With HSE06 on r²SCAN geometries, we obtain for an O atom (bonded to 4 Ga; to 3 Ga without the defect; 3.49 Å from the defect) at an O vacancy with one H 2.9 Å away (charge -1; as H on metal; the missing O was bonded to 3 Ga; the metals nearest to the vacant site are Ga at 1.3 Å, Ga at 1.6 Å, Ga at 2.6 Å, Ga at 3.5 Å and Ga at 3.5 Å) in amorphous Ga2O3 (remark: such values missed their lab check; a learned potential made the glass; metals trap two of the electrons) a C_Q(¹⁷O) of 2.69 MHz.

With r2SCAN, we obtain for a Zn atom (bonded to 4 O at 1.92 to 2.02 Å) in a-In–Ga–Zn–O with cation ratio In:Ga:Zn = 1:3:6 (defect-free, quenched sample 7) (remark: such values missed their lab check; a learned potential made the glass) a C_Q(⁶⁷Zn) of 9.2 MHz and an EFG tensor asymmetry of 0.70.

With r2SCAN, we obtain for S solute at the Σ5(310)[001] STGB in bcc W (most stable interstitial site, one solute atom per 0.79 nm²) (remark: this method missed its lab check) a segregation energy relative to a substitutional site in bulk W (negative = favorable segregation) of -3.02 eV.

With transition-state theory on r²SCAN+rVV10, we obtain for the reaction N-H* + ZnMe2 → N-ZnMe* + CH4 (first ligand exchange) on β-Si₃N₄(0001) functionalized with 6.0 NH₂ and 6.0 NH per square nanometer (1.50 nm² cell) (remark: this method missed its lab check on barriers) a log10 reaction rate (s⁻¹ per free site, from the gas, 1 Torr, 100 °C) of -7.2, a log10 reaction rate (s⁻¹ per free site, from the gas, 1 Torr, 200 °C) of -5.5, a log10 reaction rate (s⁻¹ per free site, from the gas, 1 Torr, 300 °C) of -4.3, a log10 reaction rate (s⁻¹ per free site, from the gas, 1 Torr, 400 °C) of -3.5, a log10 of the rate constant (s⁻¹) for reaction from the adsorbed state at 100 °C of -3.4 and a log10 of the rate constant (s⁻¹) for reaction from the adsorbed state at 200 °C of -0.1.

With HSE06, we obtain for a vacancy–vacancy defect pair (Va_{O}–Va_{Zr}) in HZO (Pc) (on the O site with 1 Hf + 2 Zr neighbours at a mean 2.11 Å, net spin 0 μB at charge -2 and 1 μB at charge -3) a (2−/3−) defect level above the top of the valence band of 5.05 eV and a (2−/3−) defect level below the bottom of the conduction band of 0.57 eV.

With r²SCAN on HSE06 geometries, we obtain for a F–Mn defect pair (F_{N}–Mn_{Ga}) in gallium nitride (charge +2, spin 2, about Cs symmetry, nucleus: Ga with 4 N at 1.94 to 1.98 Å, 3.14 Å from the atom with the most spin, mean of 2 alike) a nuclear quadrupole coupling constant (NQCC) of gallium-69 of 9.91 MHz and a Voronoi spin population of the atom of 0.011 electrons.

With HISS, we obtain for Mg on Ga's site with added H near the interface of Al2O3 on GaN(0001) (3.5 Å into the GaN from interface 1, the Ga face, (0001), of GaN against Al2O3) (remark: one site in one model; shallow levels aren't counted; its depth differs with its charge) a q (E_VBM ≤ EF ≤ E_CBM, GaN) of 0.00 e.

With transition-state theory on r²SCAN+rVV10, we obtain for the reaction Ge-Se + H2O → Ge-OH + H-Se of one molecule with one Ge-Se bond in vitreous GeSe (at one 2.43 Å bond picked for a low transition state, with the attacked Ge bonded to 2 Se and 2 Ge, and the leaving Se to 2 Ge at an angle of 94° to the bond) (remark: not checked against measurements; a learned potential made the glass; may be several orders of magnitude too high; the highest of 2 saddles; no tunnelling or back reaction) a log₁₀ of the elementary-step rate constant in s⁻¹ once the molecule has reached the bond, at 25 °C of 2.7 and a log10 of the reaction rate per bond in s⁻¹ at 25 °C, in equilibrium with the gas at 1 bar of -1.3.

With HISS, we obtain for a Ti–vacancy defect pair (Ti_{In}–Va_{In}) in c-indium oxide (on the In site with 6 O neighbours at a mean 2.18 Å and the In site with 6 O neighbours at a mean 2.19 Å, net spin 1 μB at charge -1 and 0 μB at charge -2, in a metastable form at charge -1) (remark: one charge is never the lowest (negative U); such barriers missed their lab check, and real ones can be far lower) a classical electron capture barrier at charge -1 from the configuration coordinate diagram of 0.01 eV and an activation barrier for capture of an electron at charge -1, Marcus model of 0.01 eV.

Calculations on a free-standing 2.96 nm thick (101) film of Al3Hf (I4/mmm) (D022 structure, 33 atomic layers, both faces Al-terminated and cut 0.90 Å above the next Al layer) with RPBE on rescaled r²SCAN geometries (remark: partly reconstructed from the ideal cut) yield a N(EF) of 0.308 states/(eV atom).

With transition-state theory on rev-vdW-DF2//r²SCAN+rVV10, we obtain for the reaction F* + H* → HF(g) (recombinative desorption) at an adatom and the nearest rest atom (Si-F and Si-H) on otherwise clean Si(111)-2x2 adatom structure (1.54 nm² cell) (remark: r2SCAN+rVV10 missed its lab check on barriers; the products lie above the transition state) a log10(k/s⁻¹) at 400 °C of -4.9, a log10(k/s⁻¹) at 600 °C of -0.7, a log10(k/s⁻¹) at 800 °C of 2.0 and a log10(k/s⁻¹) at 1000 °C of 3.8.

Calculations on one triplet O2 molecule in amorphous GeO2 (at one cell's bottleneck, in a ring of 8 Ge and 8 O atoms, centred 1.44 Å from the nearest atom of the undisturbed glass, closest contact O to O 2.57 Å, at the transition state) with r²SCAN+rVV10 (remark: a learned potential made the glass; bonds of the glass change; the search can miss sites where the gas takes an electron or reacts; the barrier is only a lower bound for its path) yield a highest harmonic frequency of the guest (host atoms fixed) of 1620 cm-1, a harmonic wavenumber ν̃ of the 2nd highest guest mode in a rigid glass matrix of 250 cm-1, a harmonic wavenumber ν̃ of the 3rd highest guest mode in a rigid glass matrix of 200 cm-1, a harmonic vibrational frequency of the guest's 4th highest mode with the glass atoms frozen of 190 cm-1 and a harmonic vibrational frequency of the guest's 5th highest mode with the glass atoms frozen of 120 cm-1.

Calculations on a single Au adatom on Cu(111) under 3% of biaxial compression with transition-state theory on PBEsol with r²SCAN+rVV10's prefactor (remark: not checked against measurements; only a scale, as the barrier is under 3 kT) yield a rate constant k_hop(25 °C) per path, easiest direction of 2.3e+11 s⁻¹, a rate constant k_hop(100 °C) per path, easiest direction of 3.2e+11 s⁻¹, a rate constant k_hop(250 °C) per path, easiest direction of 4.5e+11 s⁻¹ and a rate constant k_hop(400 °C) per path, easiest direction of 5.5e+11 s⁻¹.

With rev-vdW-DF2, we obtain for AlH(CH₃)Cl(ads) → AlH(CH₃)(ads) + Cl(ads) on Al-terminated Ni₂Al₃(101̄1) (remark: an earlier saddle may be higher) a dTS(Al-Cl), breaking bond of 3.18 angstrom, an absolute value of the transition-state imaginary frequency, frozen slab of 42 cm-1, a q_ads(TS), net Bader charge of -1.24 e and a ZPE correction to Ea,fwd of 0.00 eV.

Calculations on the gas-phase dissociative electron attachment e⁻ + La(OH)(OiPr)2 → La(OH)(OiPr)⁻ + OiPr with B2GP-PLYP-D3(BJ)//ωB97X-D3(BJ) (remark: not checked against measurements) yield a thermochemical threshold Eth(0 K) of 4.12 eV.

Calculations on Ag on Hf's site in 1T-HfS2 (P-3m1) with HSE06 yield a highest stable charge q of 0.00 e.

Calculations on gaseous Ni(C2H4)(CO)3 (name: tricarbonyl(ethylene)nickel) with binary-encounter-Bethe (BEB) theory on G0W0 levels//ωB97X-D3(BJ) (remark: not checked against measurements) yield a 50 eV total electron ionisation (EI) cross-section of 16.1 Å², a 70 eV total electron ionisation (EI) cross-section of 17.9 Å², a 100 eV total electron ionisation (EI) cross-section of 18.4 Å², a 200 eV total electron ionisation (EI) cross-section of 16.2 Å², a 500 eV total electron ionisation (EI) cross-section of 10.4 Å² and a 1000 eV total electron ionisation (EI) cross-section of 6.62 Å².

Calculations on the Ar interstitial in Zn₃MgSe₄ (P4̄3m) (an ordered alloy, with the pure elements as reservoirs) with r²SCAN with HSE06 band edges (remark: a lower state may be missing; not checked against measurements) yield a formation energy with the Fermi level at midgap of 3.45 eV and a favored charge state for the Fermi level at the gap center of 0.00 e.

Calculations on the Ni interstitial in rhodium silicide (Pnma) with PBEsol on r²SCAN geometries (remark: not checked against measurements) yield a heat of solution of Ni from bulk nickel of 1.27 eV.

With RPBE, we obtain for Zr substituting for Al at the Σ5 (210)[001] symmetric tilt grain boundary in CsCl-type NiAl (one Zr atom per 0.37 nm² of boundary, pulled along its normal at 0 K with the lateral lattice held, 88-site bicrystal 5.7 Å across at its narrowest with boundaries 14 Å apart) (remark: not checked against measurements; too small to tell from the scatter between runs) an ideal tensile strength change vs. pristine GB of -0.6 %.

With r2SCAN, we obtain for an O atom (neighbours Ga at 1.87 Å (which has 4 O), Ga at 1.88 Å (4 O), Zn at 2.06 Å (4 O), In at 2.35 Å (6 O); 3.94 Å from the defect) at an O vacancy holding one H (charge +1; as H on metal; the missing O was bonded to 1 In and 2 Ga; nearest metals Ga at 1.7 Å, Ga at 2.2 Å, In at 2.3 Å, In at 3.0 Å and Zn at 3.4 Å) in amorphous In-Ga-Zn oxide (In:Ga:Zn = 2:1:1) (remark: not checked against measurements; a learned potential made the glass; without the cell's charged background, about 0.2 eV higher per unit of positive charge; with the core hole its sign may differ) an initial-state contribution to the O 1s binding energy shift from the average over O atoms in the defect-free film of 0.43 eV and an O 1s binding energy shift without final-state effects, relative to the same atom in the absence of the defect of 0.38 eV.

Calculations on an ordered monolayer of the carboxylic acid C7H6O2 (R-COOH → RCOO* + ½ H2, R = phenyl) on clean TiC(100) surface (3.06 molecules per nm², 2 per cell) with optB88-vdW on rev-vdW-DF2 geometries (remark: this kind of calculation missed its lab check; such changes were mostly too negative; noisy by about 0.05 eV) yield a work-function modification Δϕ due to the coating of -0.72 eV.

Calculations on cleavage through a sheet of Cr on Ru sites in the (0001) plane of Ru (P63/mmc) (3.95 Cr per nm² or 1 per 4 primitive cells of the plane, neutral cell, cut between atomic planes 2.13 Å apart) with RPBE on rescaled r²SCAN geometries (remark: not checked against measurements; may be of another magnetic state) yield a Griffith work of fracture after relaxation (both fracture surfaces together) of 4.90 J m-2.

Calculations on a Cl–Ta defect pair (Cl_{O}–Ta_{Zr}) in m-zirconia (charge 0, spin 1, on the O site with 3 Zr at a mean 2.09 Å, about C1 symmetry, nucleus: Ta with 6 O at 2.10 to 2.22 Å and 1 Cl at 2.36 Å, part of the defect and with the most spin) with HSE06 yield a Voronoi spin population of the atom of 1.208 electrons, a site-projected net spin of s character (PAW sphere) of 0.135 electrons, a p-orbital spin population in the atom's PAW sphere of 0.002 electrons, a d-orbital spin population in the atom's PAW sphere of 1.154 electrons and a f-projected spin magnetization within the atom's PAW sphere of 0.001 electrons.